First-principles data

Ag_5 cluster on graphene (lowest form found, unreacted with the surface) was studied in PBEsol (remark: the same calculation in r2SCAN+rVV10 missed its lab check), where its binding energy per atom relative to isolated adatoms (positive = bound) equals 1.43 eV, its energy to remove one atom from the cluster as an isolated adatom equals 1.75 eV, its energy per metal atom referenced to the bulk phase of the metal equals 1.55 eV, its E_bind per atom, free-atom reference (positive = stable) equals 1.53 eV and its fragmentation energy into adsorbed clusters of 3 and 2 atoms equals 1.60 eV.

The F_{O}–V_{O} complex in theta-Al₂O₃ (in its lowest form at each charge) was studied in HSE06 (remark: not checked against measurements), where its Ω_rel at q = 0 equals 1.2 Å³.

A surface Si atom (bonded to 4 Si; 2.8 Å below the surface's top heavy atom; one of 8 alike) of silicon (100) surface (2×1) whose dimers each carry one hydrogen atom and one OH group, with all the groups on the same side of the row was studied in r2SCAN on r2SCAN+rVV10 geometries, where its Si Bader charge (ground state) equals -0.04 e, its atoms-in-molecules (AIM) charge on Si with the core vacancy present and its charge counted equals -1.52 e and its full span of initial-state Si 2p3/2 XPS shifts within the set of like atoms (highest − lowest) equals 0.12 eV.

acid hydrolysis of the B-O bond in B(OH)₂-OSi(OH)₃ (a borosilicate glass cluster model) with H₃O⁺ in aqueous solution (3 further explicit waters, etchant at 1 mol/L, associative path) was studied in LC-ωPBE-D3(BJ)/SMD//B3LYP-D4 (remark: this method missed its lab check; probably too high, as the hydronium must stay beside the bond), where its free energy of the pre-reaction complex with respect to the isolated reactants at 25 °C equals 36.0 kJ/mol, its activation free energy from the separated reactants to the first transition state (B–O bond formation) at 25 °C equals 62.8 kJ/mol, its relative free energy ΔG of the adduct IM1 at 25 °C (separated reactants taken as zero) equals 53.8 kJ/mol, its ΔG of the second intermediate vs. separated reactants (adduct, 25 °C) equals 62.2 kJ/mol, its ΔG‡ for B-O cleavage with H transfer via TS3 measured from the separated reactants at 25 °C equals 78.1 kJ/mol and its G(product complex) − G(separated reactants) at 25 °C equals 39.5 kJ/mol.

H_i in a-In-Ga-Zn-O (In:Ga:Zn = 2:3:1) (charge +1, as a hydroxyl whose O is bonded to Ga at 1.88 Å, Ga at 1.95 Å, with the next O 1.53 Å from H) was studied in r2SCAN (remark: a learned potential made the glass; this method's wavenumbers just missed their lab check), where its ν_O-H (harmonic) equals 2813 cm-1, its O–H distance equals 1.011 Å and its Bader charge on H equals 0.63 e.

Within PBEsol, the Al-terminated θ-CuAl2(110) / 4 atomic planes of hcp Ti(0001) / Al-terminated θ-CuAl2(110) junction (listed from the bottom up, matched at 1:3:1 surface cells, strained by up to 3.7%, close-packed rows parallel) (remark: the same calculation in r2SCAN missed its lab check; an idealized interface) is found to have a work of adhesion per unit area between titanium and the upper CuAl₂ crystal of 3.62 J/m^2.

The reaction Si-Si + HF → Si-F + H-Si of one molecule with one Si-Si bond in a-SiOₓ (x = 1.5, Si₄₄O₆₆ model) (at one 2.32 Å bond picked as typical, with the attacked Si bonded to 3 O and 1 Si, and the leaving Si to 2 O and 2 Si at angles of 97°, 109° and 130° to the bond, with the molecule beside it, before it reacts) was studied in r2SCAN+rVV10 (remark: the glass is a bond-switching model), where its separation between the attacked Si and the departing Si equals 2.33 Å, its Si–F distance (attacked atom to the molecule's F) equals 3.08 Å, its d(F_molecule–H_transferred) equals 1.00 Å and its Si···H distance (leaving atom to transferred atom) equals 3.51 Å.

A Zn atom (bonded to 4 O at 1.85 to 2.11 Å) in amorphous InGaZnO4 (defect-free, quenched sample 4) was studied in r2SCAN with semicore states (remark: such values missed their lab check; a learned potential made the glass), where its C_Q(⁶⁷Zn) equals -31.3 MHz.